## As2Se5 (Fdd2)
r2SCAN+rVV10 results
ρ: 4.22 g/cc
decomposition energy ΔEd (compound minus competing phases): 56 meV atom⁻¹
cohesive energy Ec: 2.85 eV atom⁻¹
experiment: As2Se5 (amorphous, glass): density 4.53 g/cm³

## C (Immm)
r2SCAN+rVV10 results
ρ: 1.95 g/cc
decomposition energy ΔEd (compound minus competing phases): 426 meV atom⁻¹
cohesive energy Ec: 7.28 eV atom⁻¹
experiment: density 2.25 g/cm³ (3D-polymerized body-centred orthorhombic, phase C, polycrystal, quenched from 13 GPa, 670 K, direct density measurement); C (diamond, Fd-3m): cohesive energy 7.36 eV per atom (bulk 3D crystal)